Task: estimate the HSE06 hybrid DFT result for Sn$_4$PbSi$_3$ (R3m).
Answer: calculated E$_g$ 0.00 eV

Experimentally, AlN (wurtzite, P63mc) has a band gap of 6.2 eV (300 K, direct).
Q: What does DFT-LDA give for AlN (aluminum nitride) (P4$_2$/mnm)?
A: The calculated E$_g$ is 3.91 eV.

Task: estimate the HSE06 hybrid DFT result for BaSrLaTaO$_6$ (Cm).
Answer: calculated E$_g$ 5.21 eV

Q: What does HISS give for ZnFeSb (P4/nmm) (fixed CuFeSb cell)?
A: The calculated E$_g$ is 0.00 eV.

Q: What does r2SCAN meta-GGA give for SrN$_2$ (strontium diazenide) (C2/c)?
A: The calculated E$_g$ is 0.00 eV.

Task: estimate the rev-vdW-DF2 result for Mo$_3$Se$_3$S$_2$Te (P1) (fixed Hf$_3$Se$_3$S$_2$Te cell).
Answer: calculated E$_g$ 0.34 eV

Q: What does HSE06 hybrid DFT give for LaTiNO2 (I212121)?
A: The calculated E$_g$ is 2.32 eV.

Q: What does BLYP give for fluorite-type PtIn$_2$ (biaxial ε$_∥$ = -2.4%, (111) plane)?
A: The calculated E$_g$ is 0.00 eV.

Task: estimate the evGW0@r2SCAN result for HfSSe (P3m1).
Answer: calculated E$_g$ 1.30 eV

Task: estimate the r2SCAN meta-GGA result for Mn$_7$Ir (I4/mmm) (remark: doubtful).
Answer: calculated E$_g$ 0.00 eV

Task: estimate the MS2 result for K2AgI2Br (Immm).
Answer: calculated E$_g$ 2.62 eV

In the lab, YGe2 (phase not stated) shows a band gap of 0 eV (a metal, no gap).
Q: What does HSE06 hybrid DFT give for YGe$_2$ (P2$_1$/m)?
A: The calculated E$_g$ is 0.00 eV.